crystal & system & method & E$_{LUMO}$ − E$_{vac}$ of the slab after reaction, with any gaseous byproduct removed [eV] \\
\hline
α-cristobalite SiO2(101) with 4.9 single silanols per nm² & reaction O-Sn(OMe)3* + H2O → O-Sn(OH)(OMe)2* + MeOH (co-reactant's ligand exchange; following O-H* + Sn(OMe)4 → O-Sn(OMe)3* + MeOH; the grafted Sn is bonded to one O and one OH of the surface), 1.63 nm² cell & HSE06-D3(BJ)//r²SCAN+rVV10 & -2.47 \\